Q: What does rev-vdW-DF2 give for the reaction CCH2CHC* + O* → CCHCHC* + OH* on Ru(0001) (remark: not checked against measurements)?
A: The ΔEr (each adsorbed species calculated separately) is 0.32 eV.

Task: estimate the rev-vdW-DF2 result for detachment of CH₃NCH₂ from surface-bound Mo(CH₃NCH₂), with both CH₃NCH₂ and Mo staying adsorbed, on Mo(321) (remark: this method puts whole depositions too far uphill).
Answer: ΔEr (each adsorbed species calculated separately) 0.03 eV